| crystal | symmetry | system | expt. | theory | remark | EA (semi-local DFT) [eV] | VBM depth below vacuum (semi-local functional) [eV] |
|---|---|---|---|---|---|---|---|
| cubic PbTiO3 | Pm-3m | (100) surface | PbTiO3 (P4mm): ionisation energy = 6.9 eV (valence band maximum relative to vacuum) | r2SCAN+rVV10 | the crystal distorts in a learned potential | 3.59 | 5.49 |
| ZnMg$_{2}$Rb$_{3}$As$_{3}$ | No. 63 | (001)-oriented surface | - | r2SCAN+rVV10 | - | 0.33 | 1.43 |
| HgCu$_{2}$SiTe$_{3}$S | No. 8 | (11$\bar{2}$)-oriented surface | - | r2SCAN+rVV10 | - | 4.47 | 4.80 |
| β-Si3N4 | P63/m | (11-20) surface | Si3N4 (amorphous): electron affinity = 2.1 eV | r2SCAN+rVV10 | - | 1.12 | 6.09 |
| GaPbF$_{7}$ | No. 12 | (010)-oriented surface | - | r2SCAN+rVV10 | - | 9.08 | 11.60 |
| Rb2MgO2 | P42/mbc | (110) surface | - | r2SCAN | the crystal distorts in a learned potential | 0.39 | 2.23 |
| InSbO$_{2}$F$_{4}$ | No. 14 | (001)-oriented surface | - | r2SCAN+rVV10 | from the mean of two faces 0.7 eV apart | 6.49 | 8.92 |
| K2Ra2BaO4 | Cm | (001) surface | - | r2SCAN | - | 0.67 | 2.14 |
| TiCu$_{2}$RaS$_{4}$ | No. 40 | (010)-oriented surface | - | r2SCAN+rVV10 | - | 2.46 | 4.15 |
| CdCl$_{2}$ | No. 164 | (0001)-oriented surface | - | r2SCAN+rVV10 | - | 4.14 | 8.33 |
| InBi$_{3}$O$_{6}$ | No. 148 | (21$\bar{3}$4)-oriented surface | - | r2SCAN+rVV10 | a learned potential puts a cut that couldn't be used 0.16 J/m² lower | 2.52 | 5.13 |
| ordered Cs$_{0.5}$Li$_{0.5}$Al$_{2}$SbTe$_{2}$ | No. 44 | (001)-oriented surface | - | r2SCAN+rVV10 | - | 0.17 | 1.69 |
| HfAgF$_{6}$ | No. 12 | (20$\bar{1}$)-oriented surface | - | r2SCAN+rVV10 | a learned potential puts a cut that couldn't be used 0.08 J/m² lower | 7.54 | 8.43 |
| InO$_{4}$N | No. 14 | (001)-oriented surface | - | r2SCAN+rVV10 | - | 6.12 | 8.93 |
| Cs$_{3}$BS$_{3}$ | No. 14 | (100)-oriented surface | - | r2SCAN | - | 0.32 | 3.39 |
| PbLi$_{2}$TeO$_{6}$ | No. 34 | (100)-oriented surface | - | r2SCAN+rVV10 | - | 6.10 | 8.17 |